Computed values

dissociation of adsorbed C2H2 into 2 adsorbed CH on Ir(111) at a Si precoverage of 16.5 nm⁻², supercell area of 1.03 nm² by rev-vdW-DF2 (remark: this method missed its lab check on clean surfaces' barriers; the layer has a lower arrangement that the search missed; the surface itself rearranges; the layer is metastable; the clean surface's value is doubtful) → TS energy shift, covered minus clean surface, gas-referenced 0.97 eV
wurtzite gallium nitride, Ga-on-N antisite defect, spin state with total moment 2 μB for defect charge +2 and 3 μB for defect charge +1 by r²SCAN (remark: this method missed its lab check) → charge-state transition level (2+/+) referenced to the VBM 0.64 eV, charge-state transition level (2+/+) under the CBM 1.73 eV
silicon in Fd-3m, recoiling Si atom, E_PKA = 11.9 eV, one run, T = 0 K, 144 atoms, CN = 4 (Si), initial velocity along [0.69 1 -0.38], 54° off the PKA→bonded neighbor vector, impact parameter b = 1.2 Å to Si 4.3 Å ahead by r2SCAN molecular dynamics → E_pot(t = 36.32 fs) − E_pot(perfect crystal) 7.77 eV, E_pot(t = 57.32 fs) − E_pot(perfect crystal) 9.21 eV, E_pot(t = 85.49 fs) − E_pot(perfect crystal) 10.50 eV
the reaction HCO* → CH* + O* on Si-terminated tetragonal MoSi2(112) by rev-vdW-DF2 → C–O distance in the transition state, breaking bond 2.09 Å, magnitude of the imaginary vibrational wavenumber at the saddle point, slab kept rigid 291 cm^-1, q_Bader(ads) at the TS -2.27 e, ZPE difference between transition state and initial state -0.05 eV
TiCpCl2 adsorbed on Si/Ti-terminated C54-TiSi2(131) (axes a < b < c) by optB88-vdW//rev-vdW-DF2 (remark: the same calculation in rev-vdW-DF2 missed its lab check) → formation energy referenced to solid Ti and gas-phase CH4, HCl and H2 -1.38 eV
uncovered (111) face of copper, F atom (bonded to Mo, and to Cu of the surface; one of 3 alike) of intact adsorbed MoF6, adsorbed at a surface density of 1.14 × 10¹⁴ per cm² by r2SCAN ΔSCF on r2SCAN+rVV10 geometries (remark: its lab check passed, but had no case like this) → Fermi-referenced F 1s XPS binding energy calibrated to a single measured peak 683.86 eV
amorphous In-Ga-Zn oxide (In:Ga:Zn = 3:1:1), O atom (bonded to 1 In and 3 Zn; 2.69 Å from the defect) at an O vacancy holding two H (charge +2; as one H on metal and a hydroxyl; the missing O was bonded to 1 In and 3 Zn; nearest metals In at 2.0 Å, Zn at 2.1 Å, Zn at 2.3 Å, Zn at 2.8 Å and Zn at 3.1 Å) by r²SCAN (remark: such values missed their lab check; a learned potential made the glass) → C_Q (e²qQ/h) of ¹⁷O 1.91 MHz, η_Q 0.53
Ta(HCl)NCl2* decomposition to TaNCl2* and HCl* over the N-terminated (10-11) facet of epsilon-TaN by RPBE//rev-vdW-DF2 (remark: freeing the products takes more than this barrier; no saddle was found on the path; a reactant or product has no intact minimum) → energy of the highest point on the proposed path relative to the adsorbed reactant 0.01 eV
hydroxylated monoclinic ZrO2 (-111) surface with a bridging OH density of 4.5 nm⁻², reaction [C4H8O]H* + Ru(EtCp)2 → [C4H8O]Ru(EtCp)* + EtCpH (Ru(EtCp)2 = bis(ethylcyclopentadienyl)ruthenium) at a full inhibitor layer of butanal (bound by butanal + H* → C4H9O*; 3.0 per nm²), less one molecule per cell,, surface cell area 1.33 nm² by ωB97M-V//r2SCAN+rVV10 (remark: not checked against measurements; the separated products may be too high) → reaction energy from the separated reactants to the separated products 1.83 eV
solid Mo(C5H5)(allyl)(CO)2, molecular crystal, space group P21/c, 8 formula units per primitive cell, hypothetical packing copied from the Cr analogue, an ordered model of a disordered crystal by r2SCAN-D4//rev-vdW-DF2 (remark: the same calculation in rev-vdW-DF2 missed its lab check on differences between like compounds) → ΔE_sub (static, no vibrations) 87.0 kJ/mol, subl. enthalpy (298 K, ΔE_static − 2RT approximation) 82.1 kJ/mol, D4 London dispersion contribution to the sublimation energy (no vibrations) 50.0 kJ/mol
Te-doped polar orthorhombic ZrO2 (Pca2₁) with Te on 12.5% of cation sites, σ = 0, Zr28Te4O64 SQS (one configuration), monodomain, direction 1 = longest axis, direction 3 = +P defined from the fluorite structure by r2SCAN+rVV10 (remark: not checked against measurements) → piezoelectric stress constant e33 -0.86 C/m2, piezoelectric stress constant e31 -1.55 C/m2, piezoelectric stress constant e32 -1.20 C/m2, piezoelectric stress constant e15 -0.48 C/m2, piezoelectric stress constant e24 0.76 C/m2
3C-SiC (space group F-43m) doped with 3.0×10²¹ cm⁻³ P occupying 6.25% of the C sites, neutral dopants in a periodic supercell, undoped r2SCAN lattice parameters, without SOC by TASK on r2SCAN geometries (remark: not checked against measurements) → number of delocalised electrons contributed per dopant 1
the gas-phase dissociation TeO2Br → TeOBr + O by CCSD(T)//ωB97X-D3(BJ) (remark: not checked against measurements) → bond cleavage energy at 0 K 2.48 eV
polar orthorhombic (Pca21) HfO2 with Ca on 3.12% of the cation sites and compensating vacancies on 1.56% of the O sites, (111) film at -2% biaxial strain, one quasi-random Hf31CaO63 cell, single domain, axis 1 the long one and 3 along the polarization as counted from fluorite by r2SCAN+rVV10 (remark: not checked against measurements) → C11 440 GPa, C22 414 GPa, C33 400 GPa, C23 140 GPa, C13 142 GPa, C12 181 GPa
isolated Si⁰–I⁰ atom pair, lowest state found, head-on (180° c.m. scattering), c.m. energies by scalar-relativistic r2SCAN (remark: not checked against measurements) → turning-point distance for a collision energy of 1 eV 1.866 Å, turning-point distance for a collision energy of 3 eV 1.790 Å, turning-point distance for a collision energy of 10 eV 1.624 Å, turning-point distance for a collision energy of 30 eV 1.393 Å, turning-point distance for a collision energy of 100 eV 1.075 Å, turning-point distance for a collision energy of 300 eV 0.808 Å
rutile-phase TiO2, film orientation: (001), biaxial strain: +3%, SG: I-4, axes: ideal rutile cell, a ≤ b, T: 0 K, single domain, constant strain by PBEsol (remark: the same calculation in r2SCAN+rVV10 missed its lab check; undoped rutile TiO2 comes out much too soft) → relative permittivity normal to the film between −1 and +1 MV/cm 235, electric-field-induced polarisation normal to the film plane at 1 MV/cm 20.73 μC cm⁻², energy density ∫E dP on charging to 1 MV/cm along the surface normal 10.85 J/cm³